AgZn₂GaO₄ [I-42m, #121], Al atom occupying a Zn lattice site, reservoirs: phases into which the host would decompose
functional: r²SCAN with HSE06 band edges
remark: further charges may be stable
defect formation energy at mid-gap: 0.50 eV

LaVO4 [P21/c], V on La's site, in the growth that favours it most
functional: r²SCAN with HSE06 band edges
defect formation energy at mid-gap: 2.11 eV

BaIn₂O₄ [P2₁/c, #14], In-on-Ba antisite, 4e position (0.25, 0.74, 0.31), grown under conditions most conducive to this defect
functional: r²SCAN with HSE06 band edges
remark: further charges may be stable
defect formation energy at mid-gap: -0.44 eV

ordered Ba₀.₇₅Sr₀.₂₅O [Cmmm, #65], H interstitial, at the allowed chemical potentials that minimize its formation energy
functional: r²SCAN with HSE06 band edges
defect formation energy at mid-gap: 0.41 eV

Ba₂VN₃ [Cmce, #64], H interstitial, at the allowed chemical potentials that minimize its formation energy
functional: r²SCAN with HSE06 band edges
defect formation energy at mid-gap: 0.39 eV

ordered LiTa₀.₂₅Nb₀.₇₅O₃ [R3, #146], Li-on-Nb antisite, 3a site, fractional coordinates 0, 0, 0.11, growth limit where the defect forms most readily
functional: r²SCAN with HSE06 band edges
remark: further charges may be stable
defect formation energy at mid-gap: 3.42 eV

PbSnTe₂ [R3m, #160], Pb self-interstitial, at the allowed chemical potentials that minimize its formation energy
functional: r²SCAN+rVV10 with HSE06 band edges
remark: further charges may be stable
defect formation energy at mid-gap: 0.92 eV

Sr₂Hf₃O₈ [C2/m, #12], Al atom occupying a Hf lattice site, Wyckoff site 4h, x = 0, y = 0.26, z = 0.5, growth conditions giving the lowest defect formation energy
functional: r²SCAN with HSE06 band edges
defect formation energy at mid-gap: 0.28 eV

NdBi₂O₄Br [P4/mmm, #123], Bi-on-Nd antisite, at the allowed chemical potentials that minimize its formation energy
functional: r²SCAN with HSE06 band edges
defect formation energy at mid-gap: 0.02 eV

LaNbO₄ [I4₁/a, #88], vanadium atom occupying a Nb lattice site, at the allowed chemical potentials that minimize its formation energy
functional: r²SCAN with HSE06 band edges
remark: further charges may be stable
defect formation energy at mid-gap: 0.23 eV

cubic Dy₂O₃, Si atom occupying a Dy lattice site, Wyckoff 24d, x = 0.28, y = 0, z = 0.25, optimal growth conditions for forming this defect
functional: r²SCAN with HSE06 band edges
defect formation energy at mid-gap: 1.28 eV

SrTiO₃ [R-3c, #167], Ti self-interstitial, at the allowed chemical potentials that minimize its formation energy
functional: r²SCAN with HSE06 band edges
remark: further charges may be stable; By its imaginary polar vibration the perfect crystal would distort at 0 K, and these numbers are for the undistorted form
defect formation energy at mid-gap: -1.86 eV

orthorhombic-I ZrO₂ [Pbca, #61], Sc atom occupying a Zr lattice site, at the allowed chemical potentials that minimize its formation energy
functional: r²SCAN with HSE06 band edges
defect formation energy at mid-gap: -0.03 eV

monoclinic HfO₂, N atom occupying an O lattice site, 4e position (0.43, 0.17, 0.66), grown under conditions most conducive to this defect
functional: r²SCAN with HSE06 band edges
defect formation energy at mid-gap: 1.68 eV

B8 BaO, O vacancy, at the allowed chemical potentials that minimize its formation energy
functional: r²SCAN with HSE06 band edges
remark: further charges may be stable
defect formation energy at mid-gap: -1.28 eV

BaNbSbO₆ [P-31c, #163], Cr atom occupying a Nb lattice site, at the allowed chemical potentials that minimize its formation energy
functional: r²SCAN with HSE06 band edges
defect formation energy at mid-gap: 1.23 eV

CaZnO2 [Pna21], Ca on Zn's site, in the growth that favours it most
functional: r²SCAN with HSE06 band edges
defect formation energy at mid-gap: 0.60 eV

TiSn9O20 [C2/m], Al on Sn's site, site 2c at 0 0 0.5, in the growth that favours it most
functional: r²SCAN with HSE06 band edges
remark: further charges may be stable
defect formation energy at mid-gap: 1.38 eV

Y₂ScN₃ [P-3m1, #164], O atom occupying a N lattice site, Wyckoff site 1b, x = 0, y = 0, z = 0.5, growth conditions minimizing the defect formation energy
functional: r²SCAN with HSE06 band edges
remark: further charges may be stable; Its formation energy is below zero at every Fermi level, so either the crystal takes up this defect in bulk, or a competing phase that would limit it isn't listed
defect formation energy at mid-gap: -1.09 eV

LaTmO3 [Pnma], Mg on Tm's site, in the growth that favours it most
functional: r²SCAN with HSE06 band edges
defect formation energy at mid-gap: -0.49 eV

columbite-type MgV₂O₆, Si atom occupying a vanadium lattice site, at the allowed chemical potentials that minimize its formation energy
functional: r²SCAN with HSE06 band edges
remark: further charges may be stable
defect formation energy at mid-gap: 2.25 eV

AlTaO4 [Pbcn], W on Ta's site, in the growth that favours it most
functional: r²SCAN with HSE06 band edges
defect formation energy at mid-gap: -0.44 eV

AgCd₂AlO₄ [I-42m, #121], Al-on-Cd antisite, reservoirs: phases into which the host would decompose
functional: r²SCAN with HSE06 band edges
remark: further charges may be stable
defect formation energy at mid-gap: -0.36 eV

dolomite CaMg(CO3)2 [R-3], Ca on Mg's site, in the growth that favours it most
functional: r²SCAN with HSE06 band edges
remark: further charges may be stable
defect formation energy at mid-gap: 0.37 eV

ordered GaSb₀.₂₅As₀.₇₅ [P-43m, #215], H interstitial, at the allowed chemical potentials that minimize its formation energy
functional: r²SCAN+rVV10 with HSE06 band edges
remark: further charges may be stable
defect formation energy at mid-gap: 1.95 eV

dolomite-type MgSn(BO₃)₂, Sn-on-Mg antisite, at the allowed chemical potentials that minimize its formation energy
functional: r²SCAN with HSE06 band edges
remark: further charges may be stable
defect formation energy at mid-gap: -0.02 eV

rutile TiO₂, Cl atom occupying an O lattice site, at the allowed chemical potentials that minimize its formation energy
functional: r²SCAN with HSE06 band edges
remark: further charges may be stable
defect formation energy at mid-gap: 0.53 eV

Ca₂LaNbO₆ [R3, #146], F atom occupying an O lattice site, Wyckoff site 9b, x = 0.07, y = 0.67, z = 0.28, growth conditions minimizing the defect formation energy
functional: r²SCAN with HSE06 band edges
remark: further charges may be stable
defect formation energy at mid-gap: -0.63 eV

Ba3SrZn2W2O12 [R3m], Li on Zn's site, site 3a at 0 0 0.63, in the growth that favours it most
functional: r²SCAN with HSE06 band edges
defect formation energy at mid-gap: -0.33 eV

ordered Hf₀.₅Ti₀.₅O₂ [P2/c, #13], Al atom occupying a Ti lattice site, at the allowed chemical potentials that minimize its formation energy
functional: r²SCAN with HSE06 band edges
defect formation energy at mid-gap: 0.50 eV

scheelite-type KIO₄, K self-interstitial, reservoirs: phases into which the host would decompose
functional: r²SCAN with HSE06 band edges
remark: further charges may be stable
defect formation energy at mid-gap: 0.82 eV

Ba₃NF₃ [P2₁/m, #11], S atom occupying a N lattice site, reservoirs: phases into which the host would decompose
functional: r²SCAN with HSE06 band edges
remark: further charges may be stable
defect formation energy at mid-gap: 0.34 eV